- hydroxylated monoclinic ZrO2(-111), with 4.5 bridging OH per nm², C atom (bonded to 3 H and C; C-C 1.54 Å; one of 2 alike) of intact adsorbed AlEt3, coverage 0.75 per nm²: r2SCAN on r2SCAN+rVV10 geometries (remark: a bond of the surface opens) net Bader charge of the carbon atom in the ground state 0.01 e, Bader charge of C with the core hole (hole charge included) -1.05 e, increase in the adsorbate's Bader electron population with the core hole (an overestimate of the charge transfer) 0.09
- Ru(0001) with one hcp-bound O atom per four top-layer Ru atoms (2×2 periodicity), C atom (bonded to 3 H and C; C-C 1.52 Å) of intact adsorbed ZnEt2, areal coverage of 0.57 per square nanometer: r2SCAN on r2SCAN+rVV10 geometries (remark: at best metastable, as a reacted form is lower) net Bader charge of the carbon atom in the ground state -0.01 e, Bader charge of C with the core hole (hole charge included) -1.08 e, increase in the adsorbate's Bader electron population with the core hole (an overestimate of the charge transfer) 0.38
- clean C54-TiSi₂(001), C atom (in C3H8N; bonded to 2 H, N and C) of reacted Ti(NEtMe)4 (split into C9H24N3Ti (on Si and Ti) and C3H8N (on Ti)), areal coverage of 0.64 per square nanometer: r2SCAN on r2SCAN+rVV10 geometries (remark: the thin slab distorts; the surface is metastable, as it has a lower form; other products may be lower) net Bader charge of the carbon atom in the ground state 0.37 e, Bader charge of C with the core hole (hole charge included) -0.74 e, increase in the adsorbate's Bader electron population with the core hole (an overestimate of the charge transfer) 0.55
- clean (110) surface of molybdenum, C atom (bonded to H and 2 C, and to Mo of the surface; C-C 1.44 to 1.47 Å, C-surface Mo 2.17 Å; one of 3 alike) of intact adsorbed NiCp2, areal coverage of 0.89 per square nanometer: r2SCAN on r2SCAN+rVV10 geometries (remark: partly dissociated, with a bond stretched by over 18%; at best metastable, as a reacted form is lower) net Bader charge of the carbon atom in the ground state -0.22 e, Bader charge of C with the core hole (hole charge included) -1.26 e, increase in the adsorbate's Bader electron population with the core hole (an overestimate of the charge transfer) 0.86, peak-to-peak variation of the initial-state carbon 1s shift among like atoms 0.15 eV